DFT results

Q: What does SevenNet-l3i5 (machine-learned potential) give for Sn₂Bi₂Te₂S₃ (space group Cm) (remark: doubtful: the cell and its end members may not have kept one structure)?
A: The energy relative to the composition-weighted average of Sn₂Bi₂Te₅ and Sn₂Bi₂S₅ in their Cm forms is 31.44 meV/atom.